Computed values

According to HSE06, orthorhombic CaLaRhNi (space group Amm2) has a calculated band gap E_g of 0.00 eV.

According to rVV10, Te4Sb3AsCl4 (space group Cm) (-3% biaxial strain in the (001) plane) has a minimum optical phonon frequency ω_min at the Γ point (imaginary modes negative) of 38.41 cm-1.

According to r²SCAN, trigonal ZrMo3CN3 (space group P3m1) has a density of 8.448 g/cm^3, a mean nearest-neighbour (NN) spacing of 2.183 Å, a lattice parameter along the a axis of 2.925 Å, a lattice parameter c of 11.49 Å and an average Zr-site bond length (6 nearest neighbors) of 2.308 Å.

At the LDA level, tetragonal K2MgSnS4 (space group I-42m) shows an average electron effective mass of 0.33 m_0.

At the BEEF-vdW level, Al2S3 (space group Cc) shows a formation enthalpy of -1.16 eV/atom. In experiments on Al2S3 (P61), the formation enthalpy is -724 kJ/mol (single crystal, 298 K).

At the PBEsol level, trigonal KRhS2 (space group P-3m1) shows a hole effective mass m_h* harmonically averaged over directions of 1.255 m_0, a shear modulus (VRH average) of 37.66 GPa, a Young's modulus E in the Hill approximation of 96.31 GPa, a c11 of 140.8 GPa and a c12 of 53.55 GPa.

According to r²SCAN, orthorhombic Ca4Bi6O13 (space group Amm2) (at 20 GPa) has a minimum optical phonon frequency ω_min at the Γ point (imaginary modes negative) of 59.16 cm-1.

At the WC level, rhombohedral Ti2Pd2GeSi (space group R3m) shows a hole effective mass m_h* harmonically averaged over directions of 0.869 m_0.

At the optPBE-vdW level, tetragonal BaMnSn (space group P4/nmm) shows a magnetization M of 0.00 μ_B/atom.

According to r²SCAN+SOC, tetragonal Ta3Mg (space group P4/mmm) (on the lattice of Ta3In) has a calculated band gap E_g of 0.00 eV.

According to LDA, CsScO2 (space group P63/mmc) has a V/N of 15.3 Å3/atom.

At the MS0 level, tetragonal Ti4WCo3 (space group P4/mmm) shows a formation enthalpy of -0.31 eV/atom.